We ran LAK on r²SCAN geometries on an O atom (bonded to 2 In and 1 Ga; to 2 In, 1 Ga and 1 Zn without the defect; 3.28 Å from the defect) at interstitial H (charge -1; as a hydroxyl; nearest metals Zn at 2.6 Å, Zn at 2.7 Å, Zn at 2.8 Å, In at 2.9 Å and In at 3.3 Å) in a-InGaZnO4 (cooling rate 270 K/ps) (remark: such values missed their lab check; a learned potential made the glass; metals trap two of the electrons, and in HSE06 such forms are almost never as stable as charge +1; includes a lasting rearrangement of the glass) and found that its quadrupole coupling C_Q of ¹⁷O is 2.92 MHz.